Task: estimate the HISS result for an O vacancy with added NH near the interface of SiO2 on the polar faces of 4H-SiC (0.7 Å into the amorphous SiO2 from interface 2, the C face, (000-1), of 4H-SiC against SiO2) (remark: one site in one model; a metastable level in HSE06; its rebonding leaves an atom further out short of a bond; the same calculation in HSE06 missed its lab check).
Answer: defect level (-1/-2) above E<sub>V</sub> of 4H-SiC 3.40 eV